DFT-HSE06 predicts that an Ag_Si center in zinc blende GeSi (space group No. 216) has a ZPL for capture of a valence-band hole (initial charge state -1) of 0.61 eV, a lattice relaxation energy for hole capture by the -1 charge state of 0.13 eV, an average phonon energy ⟨ħω⟩ for hole trapping at a defect of charge -1 of 31 meV, a lower-bound Huang-Rhys factor for capture of a hole by the defect with charge -1 of 4.1, a ΔE_b (classical, nonradiative hole capture, q = -1) of 0.46 eV and an emission maximum assuming radiative hole capture by a center of charge -1 of 0.48 eV. DFT-HSE06 gives a Cr_Si center in alpha-quartz SiO2 (space group No. 154) (remark: this method missed its lab check on levels) a ZPL for capture of a valence-band hole (initial charge state -1) of 4.63 eV, a lattice relaxation energy for hole capture by the -1 charge state of 1.44 eV, an average phonon energy ⟨ħω⟩ for hole trapping at a defect of charge -1 of 101 meV, a ΔE_b (classical, nonradiative hole capture, q = -1) of 1.76 eV, an emission maximum assuming radiative hole capture by a center of charge -1 of 3.19 eV and a luminescence band width at 300 K for capture of a hole by the defect with charge -1 of 0.92 eV.